DFT results

When Fm-3m Cs2TeBr6(111) on R-3 MgPSe3(0001) is calculated with r2SCAN+rVV10 with HSE06 band edges, the valence band offset (Cs₂TeBr₆ relative to MgPSe₃) is 0.362 eV and the conduction band offset (Cs₂TeBr₆ relative to MgPSe₃) is -0.203 eV.
We ran r2SCAN+rVV10 with HSE06 band edges on P63/mmc Li3As(0001) on C2/c BiVO4(010) and found that its valence band offset (Li₃As relative to BiVO₄) is 2.70 eV and its conduction band offset (Li₃As relative to BiVO₄) is 0.644 eV.
When Fddd Sc2Se3(001) on Fd-3m Si(110) is calculated with r2SCAN+rVV10 with HSE06 band edges, the valence band offset (Sc₂Se₃ relative to Si) is -0.716 eV and the conduction band offset (Sc₂Se₃ relative to Si) is -0.583 eV.
We ran r2SCAN+rVV10 with HSE06 band edges on Te(10-10) (P3₁21) on top of TlInSe₂(110) (I4/mcm) and found that its valence band offset (Te relative to TlInSe₂) is 0.00862 eV and its conduction band offset (Te relative to TlInSe₂) is -0.528 eV.
We ran r2SCAN+rVV10 with HSE06 band edges on La₄Ti₃O₁₂(0001) (R-3) on top of TiO₂(101) (P4₂/mnm), coincidence cell 2 and found that its valence band offset (La₄Ti₃O₁₂ relative to TiO₂) is -0.0404 eV and its conduction band offset (La₄Ti₃O₁₂ relative to TiO₂) is 1.08 eV.
We ran r2SCAN+rVV10 with HSE06 band edges on BaTiO₃(100) (Amm2) on top of Cs₂Se₃(010) (Cmc2₁) and found that its valence band offset (BaTiO₃ relative to Cs₂Se₃) is -2.01 eV and its conduction band offset (BaTiO₃ relative to Cs₂Se₃) is -0.132 eV.
We ran r2SCAN+rVV10 with HSE06 band edges on PbS(100) (Fm-3m) on top of InAs(110) (F-43m), coincidence cell 2 and found that its valence band offset (PbS relative to InAs) is -0.142 eV and its conduction band offset (PbS relative to InAs) is 0.0102 eV.
When Pnma LaGaO3(100) on I4/mmm BaO2(001) is calculated with r2SCAN+rVV10 with HSE06 band edges, the valence band offset (LaGaO₃ relative to BaO₂) is -1.04 eV and the conduction band offset (LaGaO₃ relative to BaO₂) is 0.610 eV.